- As₉S₇ (P1, #1), neutral arsenic vacancy defect (Vac_As), under arsenic-rich conditions: r²SCAN+rVV10 formation energy 0.72 eV
- CrZr31O15N33 (P1), neutral N vacancy, N-rich: DFT-r2SCAN formation energy 0.64 eV
- Ca₂ThBrF₅ (R3̄m, #166), neutral thorium vacancy defect (Vac_Th), under thorium-rich conditions: r²SCAN+rVV10 formation energy -0.03 eV
- LiLaMo₆Se₆S₂ (P1, #1), neutral selenium vacancy defect (Vac_Se), under selenium-rich conditions: r²SCAN+rVV10 formation energy 3.67 eV
- BaSn₂Bi (R3̄m, #166), neutral bismuth vacancy defect (Vac_Bi), under bismuth-rich conditions: r²SCAN+rVV10 formation energy 0.53 eV
- YCd₂AsSe₂ (P3̄m1, #164), neutral selenium vacancy defect (Vac_Se), under selenium-rich conditions: r²SCAN+rVV10 formation energy 3.67 eV
- orthorhombic Pd₂Sn, neutral tin vacancy defect (Vac_Sn), under tin-rich conditions: DFT-r2SCAN formation energy 1.85 eV
- Sr₄As₂S (I4̄2d, #122), neutral sulfur vacancy defect (Vac_S), under sulfur-rich conditions: r²SCAN+rVV10 formation energy 5.14 eV
- ScHf6Pt7Ge7 (Imm2), neutral Hf vacancy, Hf-rich: DFT-r2SCAN formation energy 4.49 eV
- LiNbO₂ (P6̄m2, #187), neutral niobium vacancy defect (Vac_Nb), under niobium-rich conditions: DFT-r2SCAN formation energy 3.39 eV
- GaSe₂ (P1̄, #2), neutral selenium vacancy defect (Vac_Se), under selenium-rich conditions: r²SCAN+D4 formation energy 0.87 eV
- Zn15GeS16 (I-43m), neutral Zn vacancy, Zn-rich: DFT-r2SCAN formation energy 1.51 eV